Simulation summary

Formula  Symmetry  System  Functional  Remark  Result
monoclinic hafnia  -  substitutional nitrogen on the oxygen site, charge 0, spin 1/2, on the O site with 3 Hf at a mean 2.08 Å, about C1 symmetry, nucleus: O with 3 Hf at 2.03 to 2.15 Å, 2.78 Å from the atom with the most spin  PBEsol on HSE06 geometries  this charge is never the stable one  isotropic ¹⁷O hyperfine coupling a -10.1 MHz; axial ¹⁷O hyperfine coupling b (A∥ = a + 2b) -7.20 MHz; quadrupole coupling eQVzz/h of ¹⁷O 0.80 MHz; net spin on the atom (in its Voronoi cell) 0.045 electrons
initially bare RuO2(110), after replacing 3.4 O per nm² by 2 Cl each  -  1.18 nm² cell  r²SCAN+rVV10  its electronic state is in doubt  mean Bader charge (added Cl bonded to 2 Ru) -0.41 e; mean Cl-Ru bond length (added Cl bonded to 2 Ru) 2.366 Å
indium  I4/mmm, tetragonal  body-centred tetragonal structure, in tension along [100], other stresses relaxed  DFT-r2SCAN  this method missed its lab check; in r2SCAN the structure is unstable, or nearly so, even before it's strained; so low a stress is rough, and there may be a later peak; the functionals may not fail in the same way; earlier instabilities weren't tested; the crystal gives way abruptly  ideal tensile strength (first peak of the true stress) 0.30 GPa
initially bare AlN(10-10), after replacing 3.2 N per nm² by 3 F each  -  0.93 nm² cell  r²SCAN+rVV10  from a provisional projection  mean ICOHP of the intact back bonds to N before the modification (surface Al bonded to 1 F of the added atoms) -5.81 eV; mean ICOHP of the intact back bonds to N after the modification (surface Al bonded to 1 F of the added atoms) -5.54 eV
pristine Cu(111)  -  MoO2Cl2 adsorbed, 0.88 nm² cell  transition-state theory on rev-vdW-DF2//r²SCAN+rVV10  this method missed its lab check on desorption  Arrhenius activation energy of molecular desorption (250 °C) 0.78 eV; log10 of the rate constant of molecular desorption in s⁻¹ (150 °C) 7.4; log10 of the rate constant of molecular desorption in s⁻¹ (250 °C) 9.2; log10 of the rate constant of molecular desorption in s⁻¹ (350 °C) 10.4; log10 of the rate constant of molecular desorption in s⁻¹ (450 °C) 11.2
wurtzite Al0.75Sc0.25N with Zn on 8.33% of the cation sites and O on 8.33% of the anion sites  -  stress-free, one quasi-random Al32Sc12Zn4N44O4 cell  r²SCAN+rVV10  not checked against measurements  lattice constant a 3.227 Å; lattice constant c 5.016 Å
hydroxylated hexagonal La2O3(0001), with 10.0 OH per nm²  -  reaction O-H* + O-Hf(NEtMe)3* → (O)2Hf(NEtMe)2* + HNEtMe (later ligand exchange; following O-H* + Hf(NEtMe)4 → O-Hf(NEtMe)3* + HNEtMe; the grafted Hf is bonded to one O and one OH of the surface), 1.20 nm² cell  rev-vdW-DF2//r²SCAN+rVV10  r2SCAN+rVV10 missed its lab check on barriers  activation barrier 0.29 eV; reverse barrier (from the adsorbed products) 0.75 eV; overall barrier (largest rise from any state to a later one, desorption included) 0.69 eV
AlN in the NaCl (B1) structure containing 16.7% indium on the metal sites  -  stress-free, one quasi-random Al40In8N48 cell  HSE06 on r²SCAN+rVV10 geometries  the same calculation in r2SCAN+rVV10 missed its lab check  energy relative to the wurtzite phase 460.1 meV per formula unit
TiN(111), with a full layer of O in the places of the next N, and H on one O in three  -  tricarbonyl(trimethylenemethane)ruthenium adsorbed, 0.93 nm² cell, gas at 10 Pa  transition-state theory on rev-vdW-DF2//r²SCAN+rVV10  not checked against measurements  log10 of the equilibrium fractional coverage by the intact molecule, ignoring reactions (250 °C) -8.3
CH3CH2CH2_ads → CH3CH2CH_ads + H_ads on silicon-terminated TaSi2(10-12)  -  -  optB88-vdW//rev-vdW-DF2  not checked against measurements  reaction energy (each species adsorbed separately) 0.20 eV
Ta(HBr)NBr adsorbed on N-terminated ε-TaN(10-11)  -  -  rev-vdW-DF2  some starts fell apart, so it may be short-lived  shortest bond from adsorbate Ta to surface N 2.19 Å; shortest bond from adsorbate Ta to surface Ta 2.72 Å; shortest bond from adsorbate Br to surface Ta 2.72 Å; shortest bond from adsorbate N to surface Ta 2.08 Å; longest Ta-Br bond length within the adsorbate 2.72 Å; Br-H bond length within the adsorbate 1.48 Å
Ni ad-cluster of 5 atoms on Ta(110)  -  lowest heaped or upright form  r²SCAN+rVV10  -  shortest Ni-Ni distance within the cluster 2.30 Å; shortest distance to a surface Ta atom 2.39 Å; net Bader charge on the cluster -2.33 e; net Hirshfeld spin moment on the cluster 0.8 μB; adhesion energy against the free cluster frozen in this shape (positive if bound) 13.65 eV
the reaction 3 Al(C2H5)3(g) + RhF6(g) → RhAl(s) + 2 AlF3(g) + 9 C2H4(g) + 9/2 H2(g)  -  -  r²SCAN+rVV10//rev-vdW-DF2  this method missed its lab check, putting depositions too far uphill  electronic reaction energy -8.29 eV; reaction free energy with each gas at 1 bar (200 °C) -16.76 eV; reaction free energy with each gas at 1 bar (300 °C) -18.26 eV; reaction free energy with each gas at 1 bar (400 °C) -19.74 eV
reaction WO(Cp)* → W(Cp)* + O* on W(110)  -  -  r²SCAN+rVV10//rev-vdW-DF2  the same calculation in rev-vdW-DF2 missed its lab check; the barrier may be too low, as DFT didn't follow the whole path  activation barrier from the adsorbed reactant 0.79 eV
amorphous InGaZnO4 of low density (5.53 g/cm³)  -  In atom (with a share of the trapped electrons; neighbours O at 2.13, 2.14 and 2.53 Å; nearest metal Ga at 2.77 Å; 3.12 Å from the defect) at interstitial H (charge -1; as a hydroxyl; nearest metals Ga at 2.4 Å, Zn at 2.5 Å, In at 3.1 Å, Ga at 3.4 Å and Zn at 3.6 Å)  LAK on r²SCAN geometries  such values missed their lab check, which had only other elements; a learned potential made the glass; metals trap two of the electrons, and in HSE06 such forms are almost never as stable as charge +1; includes a lasting rearrangement of the glass  quadrupole coupling C_Q of ¹¹⁵In 381 MHz; field-gradient asymmetry η 0.71
Al/Sc-terminated Al3Sc(111) with O in a subsurface interstitial position  -  1.1 O atoms/nm², most stable site 2.15 to 4.3 Å deep  rev-vdW-DF2  -  vibrational frequency of O in the fixed host (lowest of three modes) 384 cm⁻¹; vibrational frequency of O in the fixed host (middle of three modes) 448 cm⁻¹; vibrational frequency of O in the fixed host (highest of three modes) 460 cm⁻¹